Relaxed structures from a DFT study of an O vacancy near the interface of Al2SiO5 on GaN(0001)

They can include metastable forms and reference structures, such as a clean host or a free molecule. Learned potentials proposed many of the starting structures, and made any amorphous part.

A periodic cell (Al60Ga150H8N150O151Si30, charge +1, net moment 1 μB), relaxed in HSE06:
549
Lattice="11.037 11.47 0 -11.92 11.47 0 0.5053 -0.5656 23.5528" pbc="T T T"
N 7.229 8.596 0.048
N 0.99 10.132 0.05
N -8.336 12.391 0.041
N 3.141 12.392 0.038
N 0.465 1.658 0.071
N 2.694 3.958 0.103
N -3.407 5.549 0.085
N -1.199 7.842 0.075
N -4.244 8.598 0.063
N -10.488 10.131 0.054
N -2.1 10.866 0.087
N 9.374 10.867 0.081
N 0.025 13.128 0.067
N 2.252 15.43 0.102
N -3.848 17.016 0.078
N -1.642 19.312 0.073
Ga 3.631 7.528 0.541
Ga -3.462 12.189 0.502
Ga 8.011 12.192 0.492
Ga -6.537 12.959 0.497
Ga 4.94 12.961 0.495
Ga -4.348 15.198 0.546
Ga 3.191 19.001 0.55
Ga 1.418 5.296 0.64
Ga -1.611 6.004 0.626
Ga -4.789 6.819 0.638
Ga -5.632 9.828 0.573
Ga 5.844 9.828 0.563
Ga -8.666 10.554 0.604
Ga 2.813 10.554 0.599
Ga 7.128 15.2 0.552
Ga -7.411 15.978 0.583
Ga 4.065 15.982 0.59
Ga 0.975 16.764 0.641
Ga -2.05 17.473 0.621
Ga -5.23 18.288 0.627
Ga -0.797 2.997 0.655
Ga 0.583 8.327 0.665
Ga -2.544 9.078 0.734
Ga -11.817 11.374 0.724
Ga -0.335 11.376 0.725
Ga -9.681 13.657 0.7
Ga 1.799 13.659 0.7
Ga -1.235 14.467 0.653
Ga 0.139 19.797 0.666
Ga -2.992 20.547 0.724
N -3.883 3.741 2.52
N -7.865 7.562 2.544
N 3.614 7.561 2.537
N -5.633 9.88 2.536
N 5.845 9.88 2.528
N -3.45 12.158 2.484
N 8.025 12.159 2.478
N -6.523 12.915 2.48
N 4.953 12.915 2.479
N -4.321 15.209 2.515
N -0.793 2.979 2.599
N 1.425 5.296 2.589
N -1.657 6.04 2.58
N -4.76 6.81 2.594
N 0.56 8.333 2.597
N -2.534 9.1 2.649
N -8.723 10.618 2.564
N 2.756 10.617 2.56
N -11.828 11.377 2.64
N -0.347 11.378 2.642
N -9.63 13.661 2.623
N 1.849 13.662 2.623
N -1.23 14.449 2.598
N -7.409 15.967 2.554
N 4.067 15.969 2.561
N 0.985 16.767 2.591
N -2.095 17.51 2.576
N -5.199 18.279 2.584
N 0.119 19.803 2.598
N -2.977 20.569 2.64
Ga -2.573 2.467 3.174
Ga 2.75 3.998 3.193
Ga -0.339 4.767 3.217
Ga -3.437 5.525 3.188
Ga -6.537 6.289 3.181
Ga 4.945 6.288 3.17
Ga 1.883 7.063 3.236
Ga -1.206 7.817 3.239
Ga -4.325 8.593 3.213
Ga 7.153 8.593 3.204
Ga -7.4 9.34 3.183
Ga 4.079 9.34 3.177
Ga -10.477 10.116 3.24
Ga 1.003 10.115 3.241
Ga -2.128 10.898 3.23
Ga 9.345 10.898 3.224
Ga -5.205 11.656 3.172
Ga 6.271 11.657 3.168
Ga -8.275 12.395 3.199
Ga 3.203 12.395 3.199
Ga -3.009 13.937 3.174
Ga -6.085 14.698 3.16
Ga 5.389 14.698 3.165
Ga 2.308 15.468 3.2
Ga -0.778 16.238 3.218
Ga -3.875 16.996 3.181
Ga 1.442 18.534 3.242
Ga -1.648 19.288 3.234
Ga 0.524 1.699 3.251
Ga 0.086 13.17 3.255
N -2.559 2.467 5.131
N -3.433 5.529 5.147
N -6.535 6.298 5.142
N 4.949 6.295 5.131
N -7.406 9.356 5.149
N 4.072 9.354 5.144
N -5.197 11.653 5.135
N 6.277 11.656 5.131
N -2.993 13.936 5.131
N -6.082 14.705 5.122
N 5.39 14.704 5.126
N -3.868 17.001 5.141
N 0.535 1.699 5.197
N 2.744 3.995 5.153
N -0.337 4.764 5.163
N 1.87 7.067 5.183
N -1.211 7.833 5.185
N -4.323 8.599 5.167
N 7.157 8.599 5.157
N -10.489 10.127 5.188
N 0.99 10.124 5.189
N -2.112 10.893 5.176
N 9.363 10.895 5.171
N -8.286 12.406 5.159
N 3.19 12.403 5.159
N 0.099 13.168 5.2
N 2.302 15.464 5.16
N -0.773 16.235 5.165
N 1.43 18.54 5.189
N -1.649 19.306 5.182
Ga 0.093 -0.087 5.826
Ga 2.309 2.215 5.798
Ga -0.797 2.982 5.78
Ga -3.884 3.741 5.765
Ga 4.512 4.515 5.76
Ga 1.43 5.276 5.789
Ga -1.664 6.041 5.778
Ga -4.772 6.805 5.772
Ga 6.711 6.806 5.761
Ga -7.834 7.577 5.809
Ga 3.645 7.572 5.792
Ga 0.556 8.346 5.827
Ga -2.554 9.103 5.798
Ga 8.925 9.104 5.793
Ga -5.652 9.87 5.795
Ga 5.829 9.871 5.787
Ga -8.722 10.623 5.819
Ga 2.758 10.622 5.821
Ga -0.344 11.383 5.831
Ga -3.434 12.164 5.792
Ga 8.038 12.164 5.79
Ga -6.522 12.929 5.771
Ga 4.95 12.929 5.777
Ga 1.872 13.683 5.811
Ga -1.229 14.452 5.785
Ga -4.316 15.213 5.757
Ga 4.069 15.986 5.774
Ga 0.994 16.748 5.798
Ga -2.098 17.514 5.775
Ga 0.116 19.819 5.831
N -0.791 2.986 7.731
N -3.882 3.742 7.721
N 4.505 4.519 7.718
N 1.432 5.283 7.74
N -1.652 6.047 7.722
N -4.777 6.808 7.724
N 6.709 6.807 7.715
N 3.646 7.569 7.741
N 8.932 9.102 7.749
N 5.825 9.876 7.743
N -3.419 12.165 7.744
N 8.051 12.166 7.741
N -6.526 12.939 7.722
N 4.938 12.94 7.727
N -1.217 14.457 7.737
N -4.308 15.214 7.712
N 4.06 15.994 7.729
N 0.999 16.76 7.747
N -2.08 17.523 7.721
N 0.086 -0.089 7.794
N 2.298 2.217 7.77
N -7.833 7.586 7.762
N 0.568 8.364 7.783
N -2.55 9.101 7.755
N -5.66 9.875 7.755
N -8.73 10.63 7.787
N 2.749 10.619 7.79
N -0.349 11.38 7.798
N 1.866 13.682 7.783
N 0.131 19.845 7.787
Ga -0.333 4.766 8.347
Ga -3.433 5.542 8.306
Ga -5.196 11.667 8.34
Ga 6.272 11.674 8.343
Ga -6.086 14.729 8.333
Ga -3.859 17.017 8.295
Ga 0.513 1.707 8.372
Ga -2.551 2.482 8.368
Ga 2.751 4.015 8.37
Ga -6.537 6.294 8.404
Ga 4.951 6.29 8.382
Ga 1.889 7.065 8.382
Ga -1.204 7.831 8.362
Ga -4.327 8.588 8.364
Ga 7.156 8.591 8.357
Ga 4.072 9.332 8.427
Ga -2.125 10.874 8.421
Ga 9.344 10.878 8.418
Ga -8.278 12.413 8.378
Ga 3.2 12.398 8.41
Ga 0.086 13.174 8.39
Ga -2.976 13.953 8.364
Ga 5.376 14.727 8.358
Ga 2.312 15.484 8.391
Ga -0.761 16.24 8.352
Ga 1.448 18.544 8.396
Ga -1.639 19.31 8.365
Ga -7.418 9.351 8.454
Ga 0.992 10.142 8.473
Ga -10.485 10.155 8.474
N -3.413 5.559 10.234
N -3.831 17.032 10.223
N 0.489 1.706 10.339
N -2.539 2.501 10.332
N -0.318 4.759 10.3
N 4.954 6.26 10.35
N 1.899 7.056 10.318
N -1.166 7.818 10.303
N -4.34 8.581 10.307
N 7.147 8.58 10.3
N -5.192 11.693 10.272
N 6.264 11.707 10.267
N -8.273 12.435 10.339
N -2.959 13.973 10.328
N -6.086 14.749 10.284
N 5.367 14.747 10.306
N -0.742 16.239 10.305
N 1.455 18.549 10.334
N -1.596 19.305 10.309
N 2.74 4.015 10.356
N -6.546 6.279 10.367
N -7.43 9.349 10.435
N 4.074 9.292 10.386
N -2.164 10.866 10.402
N 9.302 10.872 10.398
N 3.197 12.39 10.383
N 0.066 13.17 10.357
N 2.297 15.487 10.362
N -10.487 10.208 10.502
N 0.98 10.171 10.496
Ga 2.265 2.213 10.839
Ga -3.889 3.805 10.849
Ga -1.654 6.046 10.843
Ga -4.303 15.28 10.833
Ga -2.074 17.527 10.839
Ga 1.42 5.306 10.942
Ga -4.764 6.79 10.894
Ga 6.734 6.787 10.874
Ga 0.589 8.323 10.946
Ga -5.627 9.894 10.918
Ga 5.846 9.894 10.898
Ga -6.494 12.948 10.877
Ga 4.959 12.949 10.937
Ga 1.848 13.684 10.885
Ga -0.791 3.013 10.965
Ga 4.506 4.504 10.98
Ga -2.565 9.026 10.996
Ga 8.914 9.034 10.998
Ga -0.431 11.416 11.045
Ga 11.033 11.422 11.034
Ga -3.464 12.201 10.95
Ga 7.99 12.197 10.962
Ga -1.207 14.491 10.971
Ga 4.055 15.989 11.039
Ga 0.997 16.791 10.956
Ga 0.154 19.826 10.963
Ga -7.842 7.544 11.12
Ga 3.644 7.509 11.102
Ga 2.819 10.594 11.111
Ga -8.663 10.683 11.134
H -2.459 8.659 12.481
H -2.884 20.152 12.487
O 6.014 10.371 12.607
O 2.214 2.067 12.717
O -3.924 3.849 12.697
O -1.696 5.679 12.687
O -4.64 6.436 12.684
O -5.577 10.277 12.658
O -6.43 13.295 12.738
O 1.787 13.575 12.747
O -4.334 15.32 12.681
O -2.106 17.156 12.684
O -5.037 17.902 12.665
O 1.16 5.43 12.842
O 1 8.147 12.765
O -3.587 12.564 12.824
O 7.9 12.581 12.834
O 5.006 13.31 12.798
O 0.581 19.767 12.779
O -0.412 0.389 12.883
O -0.385 3.151 12.884
O 3.568 6.961 12.866
O 3.296 10.424 12.88
O -8.206 11.099 12.922
O -0.847 11.865 12.896
O -0.794 14.656 12.88
O 3.707 15.656 12.909
O 0.746 16.996 12.859
O 3.129 18.621 12.91
O 4.165 4.066 12.967
Al -8.041 13.695 13.406
Al -4.798 13.76 13.393
Al 6.661 13.755 13.416
Al 0.592 1.771 13.506
Al -0.367 4.826 13.478
Al -3.294 5.447 13.496
Al 0.17 13.259 13.513
Al -0.758 16.331 13.477
Al -3.698 16.916 13.481
Al 3.415 13.718 13.602
Al 2.112 6.648 13.738
Al 1.716 18.188 13.801
Al -2.429 11.667 13.876
Al 9.058 11.678 13.882
O -3.357 10.102 13.985
O 8.144 10.121 14.003
Si -5.04 10.076 14.125
Si 6.461 10.106 14.092
Si 0.561 8.798 14.188
Si 0.168 20.408 14.208
Al -5.123 7.054 14.298
Al 6.433 7.101 14.26
Si 4.339 4.819 14.428
O -0.981 8.87 14.438
O 1.339 10.181 14.442
O -10.069 10.341 14.42
Si 2.87 10.793 14.371
Si 3.826 16.248 14.439
Si -8.627 11.126 14.462
O -1.373 20.51 14.474
O -3.345 7.042 14.616
O 5.954 8.675 14.608
O 3.005 12.362 14.628
O -3.722 18.557 14.584
O -5.512 8.653 14.704
O -2.708 4.483 14.849
O 5.59 5.685 14.813
Al -2.643 8.645 14.829
Al 8.894 8.691 14.832
O 5.111 17.078 14.836
O -8.425 12.773 14.884
O -3.17 15.961 14.862
O 2.952 5.424 15.079
O 1.157 7.506 15.075
O -4.96 13.928 15.054
O 6.672 13.879 15.091
O 3.632 14.735 15.128
O 2.506 17.009 15.092
O 0.72 19.092 15.099
O 0.813 1.604 15.17
O -5.442 11.204 15.178
O 6.046 11.2 15.169
O 0.323 13.166 15.186
O -0.274 5.22 15.255
O -0.726 16.743 15.254
O -2.251 12.259 15.448
O 9.3 12.213 15.475
O 3.559 10.282 15.827
O -7.939 10.488 15.833
Si -1.709 4.739 16.012
Si -2.156 16.23 16.013
Al 0.103 6.719 16.433
O 8.639 9.247 16.413
O -2.831 9.283 16.39
Al -0.331 18.222 16.439
Al 0.956 0.709 16.58
Al 5.166 11.103 16.645
Al 0.632 12.275 16.566
Si -5.282 13.921 16.579
Si 6.219 13.905 16.582
Al -6.275 11.127 16.686
Al 3.169 13.877 16.745
O -1.369 3.342 16.813
O -10.768 10.47 16.826
O 4.85 12.993 16.829
Al -8.418 13.713 16.777
O -1.807 14.834 16.814
O 1.8 3.414 16.904
Al 2.793 4.992 16.925
O -1.769 6.093 16.94
O 0.781 10.56 16.874
O -6.654 13.004 16.863
O 1.346 14.971 16.933
O -2.235 17.569 16.948
Al -2.439 12.835 17.013
Al 9.015 12.797 17.024
Al 2.351 16.511 16.953
O -5.306 15.364 17.237
O 6.154 15.351 17.235
O 2.251 12.439 17.292
O 1.472 6.116 17.397
O -0.294 8.123 17.392
Al -8.829 10.602 17.432
Al 2.66 10.622 17.378
O -9.352 12.349 17.405
O 1.039 17.644 17.407
O -4.176 13.065 17.499
O 7.311 13.064 17.536
O -0.771 19.558 17.471
Al 0.237 3.192 17.641
O 4.02 3.798 17.618
O 3.886 6.547 17.663
O 6.709 6.739 17.749
O -4.754 6.755 17.75
Al -0.199 14.698 17.654
O 3.459 18.074 17.695
Si -3.315 9.705 17.814
Si 8.14 9.679 17.829
O -4.93 10.138 17.766
O 6.532 10.112 17.764
O 3.56 15.353 17.75
O -0.211 1.354 17.866
O -0.608 12.85 17.857
Si 0.408 9.401 17.965
Si -0.065 20.852 17.989
Al -3.031 6.716 18.223
O -9.455 9.036 18.196
O 2.038 9.021 18.171
O -7.255 10.776 18.214
O 4.212 10.791 18.201
O -2.551 11.199 18.227
O 8.91 11.169 18.242
Al -3.488 18.174 18.23
Al 2.416 7.281 18.427
Si -6.148 6.883 18.529
Si 5.307 6.853 18.509
Al 1.98 18.771 18.459
Al -6.388 15.51 18.579
Al 5.109 15.544 18.606
O -3.012 8.436 18.779
O 8.438 8.418 18.805
O -0.146 4.063 19.086
O -0.598 15.553 19.106
O 4.94 8.264 19.234
Al -6.019 10.038 19.224
Al 5.426 10.013 19.199
O -0.229 10.186 19.187
Al -1.158 11.618 19.24
O -0.665 21.672 19.204
O -2.611 5.293 19.257
O -6.494 8.293 19.265
Al 10.286 11.603 19.268
O -3.075 16.758 19.27
O -2.309 2.525 19.432
Al -4.382 13.19 19.386
Al 7.091 13.197 19.405
O -2.751 13.992 19.398
O 5.325 5.536 19.533
Si -1.683 4.062 19.626
O -5.743 14.256 19.632
Si -2.139 15.531 19.629
O 4.931 17.047 19.559
O 5.749 14.284 19.652
O 2.069 6.929 20.033
O -4.821 11.541 19.983
O 6.65 11.551 19.988
O 1.625 18.418 20.06
O -0.796 0.892 20.909
O -1.228 12.364 20.894
O -6.128 10.007 21.081
O 5.349 9.984 21.055
O 1.42 2.56 21.33
O -1.314 3.798 21.256
O 2.32 4.715 21.329
O -2.091 7.288 21.316
O 6.34 7.473 21.341
O -3.445 9.827 21.35
O 8.027 9.824 21.342
O -10.183 11.086 21.317
O 1.298 11.085 21.311
O -4.243 13.466 21.325
O 7.232 13.471 21.343
O 0.981 14.032 21.326
O -1.771 15.253 21.257
O 1.881 16.191 21.33
O -2.532 18.763 21.313
O -5.133 7.488 21.366
O -8.555 9.034 21.379
O 2.912 9.016 21.374
O -7.315 14.085 21.421
O 4.169 14.091 21.43
Al -2.036 2.144 21.537
Al -5.822 5.871 21.523
Al 5.646 5.859 21.515
O 0.305 6.027 21.49
Si 2.396 6.349 21.496
O 4.035 6.667 21.509
O 0.225 8.64 21.464
Si -4.723 10.779 21.485
Si 6.745 10.773 21.47
Al -2.474 13.599 21.539
Si -5.683 14.399 21.511
Si 5.799 14.409 21.522
O -5.241 15.942 21.489
O 6.247 15.953 21.512
O -0.151 17.489 21.488
Si 1.966 17.82 21.511
O 3.601 18.146 21.517
O -0.209 20.107 21.466
Al 0.473 4.225 21.616
Al -6.876 8.43 21.559
Al 4.593 8.419 21.551
Al 0.026 15.694 21.602
Al -3.553 8.117 21.722
Al 7.918 8.112 21.702
Al 0.83 0.983 21.769
Al 3.049 3.199 21.814
Si -9.962 9.582 21.834
Si 1.512 9.581 21.829
Al 0.393 12.454 21.763
Al 2.61 14.674 21.811
Si -0.606 7.309 21.874
Si -1.048 18.777 21.871
H -2.945 5.001 22.62
H -1.59 10.219 22.623
H 9.886 10.22 22.617
H -7.886 11.826 22.575
H 3.591 11.831 22.573
H -3.38 16.468 22.612
N 6.728 11.118 23.242
N -4.741 11.121 23.253
N -2.013 1.932 23.432
N 2.31 6.519 23.379
N -2.453 13.395 23.432
N -5.604 14.153 23.414
N 5.873 14.158 23.424
N 1.869 17.99 23.383
N 0.208 4.168 23.536
N -6.01 5.713 23.545
N 5.468 5.709 23.535
N -6.853 8.737 23.513
N 4.624 8.734 23.503
N -0.234 15.636 23.529
